Calculated properties

Q: What does r2SCAN give for Ta3W2Ni (P4/mmm)?
A: The ρ_calc is 16.72 g/cm^3, the mean nearest-neighbour distance is 2.738 Å, the a-axis length is 3.218 Å, the cell parameter along the c axis is 9.293 Å and the average Ni-site bond length (8 nearest neighbors) is 2.711 Å.

Task: estimate the PBEsol result for ordered BeCd0.5Zn1.5Te3 (P3m1).
Answer: electron effective mass 0.12 mₑ

Task: estimate the r2SCAN result for Ag2 C3 Cu1 N3 S1 Se2 (Cm).
Answer: theoretical E_g 2.16 eV

Task: estimate the PET-OMAD-S+D3(BJ) (machine-learned potential) result for Be1 Hg4 Se5 (I-4).
Answer: c44 25.85 GPa, Hill-averaged Poisson ratio 0.366, longitudinal sound velocity v_l (polycrystalline) 3.191 km/s, polycrystalline transverse sound velocity 1.465 km/s and elastic Debye temperature θ_D 168.3 K